SrHfIrAl [F-43m]
functional: PBEsol
conduction-band effective mass: 0.76 m0

Ca2Ga2Al2Se3S5 [P1]
functional: r²SCAN
conduction-band effective mass: 0.49 m0

K3Cu2AgC6 [C2/m]
functional: r2SCAN+D4
conduction-band effective mass: 0.53 m0

SbGaSO6 [P312]
functional: PBEsol
conduction-band effective mass: 0.64 m0

Rb2NbO3F [I4mm]
functional: r2SCAN+D3(BJ)-ATM
remark: doubtful
conduction-band effective mass: 0.46 m0

CdLaLuSiO6 [R3]
functional: PBEsol
conduction-band effective mass: 0.44 m0

KCd2InTe4 [I-42m]
functional: r2SCAN+D3(BJ)-ATM
conduction-band effective mass: 0.13 m0

Rb2NaAlH6 [Fm-3m]
functional: LAK
conduction-band effective mass: 0.40 m0

GaAlS3 [Cc]
functional: PBEsol
conduction-band effective mass: 0.30 m0

Mg4GeS2O3 [Cm]
functional: PBEsol
conduction-band effective mass: 0.47 m0

Sc3InAl2N6 [P-3m1]
functional: PBEsol
conduction-band effective mass: 0.46 m0

Ca2LaTaO6 [R-3]
functional: HSE06
conduction-band effective mass: 0.72 m0

Zn4Se3Te [Cm]
functional: PBEsol
conduction-band effective mass: 0.09 m0

HgPb3STe3 [R3m]
functional: PBEsol
conduction-band effective mass: 0.42 m0

In4Ga3AlAs8 [P-4m2]
functional: r²SCAN
conduction-band effective mass: 0.04 m0

CaLaLiS3 [C2/m]
functional: WC
conduction-band effective mass: 0.43 m0